Computed values

When the interface between Ta(110) and orthorhombic perovskite-structured LaScO3(001) is calculated with r2SCAN+rVV10 with HSE06 band edges, the n-type SBH is 1.86 eV.
We ran r2SCAN with HSE06 band edges on the Yb3Si5/Ge(001) contact and found that its n-type SBH is 0.25 eV and its p-type SBH is 0.40 eV.
We ran r2SCAN+rVV10 with HSE06 band edges on the fcc Ag(111)/rhombohedral CaCO3(10-11) interface (remark: this method failed a lab check: a barrier's change between two metals on one substrate) and found that its n-type SBH is 3.60 eV and its p-type SBH is 3.53 eV.
When HfH2 on ZnTe(001) is calculated with r2SCAN with HSE06 band edges (remark: this method failed its lab check), the n-type SBH is 0.85 eV and the p-type SBH is 1.10 eV.